First-principles data

At the DFT (r2SCAN) level, Ca4Al3Si (space group Pmm2) shows an ε2 at 0.5 eV excluding the intraband (Drude) term of 14, an ε2 at 0.75 eV excluding the intraband (Drude) term of 13, an ε2 at 1 eV excluding the intraband (Drude) term of 15, an ε2 at 1.25 eV excluding the intraband (Drude) term of 21, an ε2 at 1.5 eV excluding the intraband (Drude) term of 17 and an ε2 at 2 eV excluding the intraband (Drude) term of 16.
According to DFT (r2SCAN), Nb6RhSn (space group Pm-3) has an ε2 at 0.5 eV excluding the intraband (Drude) term of 113, an ε2 at 0.75 eV excluding the intraband (Drude) term of 58, an ε2 at 1 eV excluding the intraband (Drude) term of 57, an ε2 at 1.25 eV excluding the intraband (Drude) term of 62, an ε2 at 1.5 eV excluding the intraband (Drude) term of 57 and an ε2 at 2 eV excluding the intraband (Drude) term of 33.
According to DFT (r2SCAN), Ca4Sn2N (space group I4_1/amd) has an ε2 at 0.5 eV excluding the intraband (Drude) term of 32, an ε2 at 0.75 eV excluding the intraband (Drude) term of 16, an ε2 at 1 eV excluding the intraband (Drude) term of 10, an ε2 at 1.25 eV excluding the intraband (Drude) term of 4.9, an ε2 at 1.5 eV excluding the intraband (Drude) term of 5.5 and an ε2 at 2 eV excluding the intraband (Drude) term of 16.
According to DFT (r2SCAN), CaSc2MgAu4 (space group R-3m) has an ε2 at 0.5 eV excluding the intraband (Drude) term of 120, an ε2 at 0.75 eV excluding the intraband (Drude) term of 68, an ε2 at 1 eV excluding the intraband (Drude) term of 32, an ε2 at 1.25 eV excluding the intraband (Drude) term of 16, an ε2 at 1.5 eV excluding the intraband (Drude) term of 9.1 and an ε2 at 2 eV excluding the intraband (Drude) term of 11.
At the DFT (r2SCAN) level, Sc5ZrN6 (space group C2/m) shows an ε2 at 3 eV excluding the intraband (Drude) term of 6.4 and an ε2 at 5 eV excluding the intraband (Drude) term of 5.8.
According to DFT (r2SCAN), GaHf4S8 (space group R-3m) has an ε2 at 3 eV excluding the intraband (Drude) term of 14 and an ε2 at 5 eV excluding the intraband (Drude) term of 4.9.
At the DFT (r2SCAN) level, La3ScGe2 (space group Immm) shows an ε2 at 0.5 eV excluding the intraband (Drude) term of 38, an ε2 at 0.75 eV excluding the intraband (Drude) term of 29, an ε2 at 1 eV excluding the intraband (Drude) term of 22, an ε2 at 1.25 eV excluding the intraband (Drude) term of 21, an ε2 at 1.5 eV excluding the intraband (Drude) term of 21 and an ε2 at 2 eV excluding the intraband (Drude) term of 18.
According to DFT (r2SCAN), CaZn2Ga2 (space group I4/mmm) has an ε2 at 3 eV excluding the intraband (Drude) term of 17 and an ε2 at 5 eV excluding the intraband (Drude) term of 5.7.